1. SnHfSi2O7 [C2], Ge substituting for Si, 25% Ge: vdW-DF3-opt2 (remark: doubtful: the cells may differ in a second way, such as a distortion that only some of them made, so their differences needn't come from the stated change) calculated widest gap near the Fermi level 3.039 eV, calculated gap between filled and empty levels 3.039 eV